Computed values

Ni2NBr [P3m1] was studied in PBE, where its a equals 3.296 Å, its lattice parameter c equals 6.193 Å, its crystallographic density Dx equals 6.022 g/cm³ and its mean distance to the closest neighbouring atom equals 1.987 Å.

Within PBE, orthorhombic BeZn2 [Amm2, orthorhombic] is found to have an a of 4.043 Å, a b of 2.667 Å, a lattice parameter c of 14.08 Å, a crystallographic density Dx of 6.117 g/cm³ and a mean distance to the closest neighbouring atom of 2.522 Å.

hexagonal ordered Hf0.5Zr0.5N [P-6m2, hexagonal] (ordered P-6m2 structure with 50% unlike-atom pairs) was studied in PBE, where its a equals 3.173 Å, its lattice parameter c equals 16.42 Å, its crystallographic density Dx equals 10.36 g/cm³ and its mean distance to the closest neighbouring atom equals 2.281 Å.

rhombohedral AlLaO6Sc2 [R3, rhombohedral] (under 6 GPa pressure) was studied in PBE, where its a equals 5.368 Å, its lattice parameter c equals 14.21 Å, its crystallographic density Dx equals 4.941 g/cm³, its mean distance to the closest neighbouring atom equals 2.013 Å, its shortest center-to-vertex distance in the Al coordination polyhedron equals 1.942 Å and its longest Al–X distance (X = first-shell neighbor) equals 1.999 Å.

Within PBEsol, rhombohedral P2RuZn [R3m, rhombohedral] is found to have an a of 3.721 Å, a lattice parameter c of 18.42 Å, a crystallographic density Dx of 5.153 g/cm³ and a mean distance to the closest neighbouring atom of 2.259 Å.

Within PBE, Al2GaP2As [P3m1] (+2% uniaxial strain along [11-20]) is found to have an a of 3.949 Å, a lattice parameter c of 9.636 Å, a crystallographic density Dx of 3.283 g/cm³, a mean distance to the closest neighbouring atom of 2.402 Å, a shortest center-to-vertex distance in the P coordination polyhedron of 2.390 Å and a longest P–X distance (X = first-shell neighbor) of 2.421 Å.

orthorhombic HfNb2O8Zr [Amm2, orthorhombic] (ε_biax = +2% in the (001) plane) was studied in r2SCAN, where its a equals 3.637 Å, its b equals 7.270 Å, its lattice parameter c equals 10.14 Å, its crystallographic density Dx equals 7.230 g/cm³, its mean distance to the closest neighbouring atom equals 2.066 Å and its shortest center-to-vertex distance in the Hf coordination polyhedron equals 2.067 Å.

hexagonal S2Se2VW [P-6m2, hexagonal] (under uniaxial strain of +2% in the [1-100] direction) was studied in PBE+D3(BJ), where its a equals 3.262 Å, its lattice parameter c equals 12.05 Å, its crystallographic density Dx equals 6.910 g/cm³, its mean distance to the closest neighbouring atom equals 2.444 Å, its shortest center-to-vertex distance in the S coordination polyhedron equals 2.363 Å and its longest S–X distance (X = first-shell neighbor) equals 2.380 Å.